Ca in 30 nm of Ga19In17N36 was studied in HSE06 configuration-coordinate curves, with band edges from PBE+U shifted to HSE06, where its energy barrier for electron capture equals 0.256 eV.
MoS<sub>2</sub> doped to 10^16.1 cm⁻³ with tantalum, grown at 600 °C in 10^−4 bar of hydrogen with the anion chemical potential a fraction 0 of the way from the anion-poor to the anion-rich limit, and subsequently annealed at 600 °C was studied in r2SCAN (remark: hydrogen from H2 or its compound with the anion, whichever gives it the lower chemical potential), where its log₁₀ of the valence-band hole concentration in cm⁻³ equals 16.07, its solid solubility as log10(atoms/cm³) equals 20.51 and its supersaturation Δμ equals -1.33 eV.